First-principles data

| Compound | Case | Method | Remark | Energy change from undoped to doped crystal for the lowest majority-spin sublevel of the conduction band minimum [eV] | Spectral weight carried by the lowest component of the split majority-spin conduction band edge [%] | Doping-induced shift of the second-lowest sublevel of the split conduction band edge (majority spin) [eV] | Spectral weight of the second-lowest level into which the conduction band edge splits, majority spin [%] |
|---|---|---|---|---|---|---|---|
| Re-substituted InGaZnO4 (R3m, 11.1% of the Ga sublattice, 1.4×10²¹ cm⁻³) | crystal with Ga and Zn in separate layers, periodic array of neutral dopants, at the undoped r2SCAN lattice, site symmetry m, no spin-orbit coupling | HSE06 on r2SCAN geometries | not checked against measurements; another form is close in energy, and other methods may prefer it | -1.225 | 16 | 0.226 | 82 |
| Zn2SnO4 (P4122) with 6.25% of the Zn sites occupied by W (1.5×10²¹ cm⁻³) | periodic array of neutral dopants, site beside 6 O, at the undoped r2SCAN lattice, site symmetry 2, no spin-orbit coupling | HSE06 on r2SCAN geometries | not checked against measurements | -0.573 | 17 | -0.171 | 81 |